1. Ruddlesden-Popper Mn2K3F7, transition: Néel: r²SCAN+U fit to orders, mean field molecular-field Néel point (fit to ordered spin states) 106 K
2. TaRuNa2O6 (P21/c), transition: Néel: r²SCAN fit to orders, mean field molecular-field Néel point (fit to ordered spin states) 277 K
3. rhombohedral FeLaO3, transition: Néel: r²SCAN fit to orders, mean field molecular-field Néel point (fit to ordered spin states) 1155 K
4. cubic perovskite TlMnCl3 (Pm-3m): r²SCAN+U+rVV10 fit to orders, mean field molecular-field Néel point (fit to ordered spin states) 174 K
5. BaFe2O4 (P-31m), transition: Néel: r²SCAN+U fit to orders, mean field molecular-field Néel point (fit to ordered spin states) 1317 K
6. MnCO3 (Pnma), transition: Néel: r²SCAN+U fit to orders, mean field molecular-field Néel point (fit to ordered spin states) 45 K
7. NiCs2I4 (I4/mmm): r²SCAN+rVV10 fit to orders, mean field molecular-field Néel point (fit to ordered spin states) 792 K
8. FeO (C2/c), transition: Néel: r²SCAN+U fit to orders molecular-field Néel point (fit to ordered spin states) 332 K, Weiss constant from a fit to ordered spin states -143 K, spin-wave bandwidth from exchange constants fitted to magnetic orderings 55 meV, spin-wave speed c from a spin model fitted to the energies of magnetic orderings 14.1 km s⁻¹ [measured: FeO (Fm-3m): Curie-Weiss temperature = -570 K (fcc magnetic ion lattice)]
9. ZnMn2O3 (P-4m2), transition: Néel: r²SCAN fit to orders, mean field molecular-field Néel point (fit to ordered spin states) 659 K
10. RuAlO4 (I41md), transition: Néel: r²SCAN fit to orders molecular-field Néel point (fit to ordered spin states) 449 K, Weiss constant from a fit to ordered spin states -796 K, spin-wave bandwidth from exchange constants fitted to magnetic orderings 68 meV, spin-wave speed c from a spin model fitted to the energies of magnetic orderings 18.7 km s⁻¹
11. TcNiO3 (R32): r²SCAN+U fit to orders molecular-field Néel point (fit to ordered spin states) 898 K
12. MnB2O4 (I-4), transition: Néel: r²SCAN+U fit to orders, mean field molecular-field Néel point (fit to ordered spin states) 45 K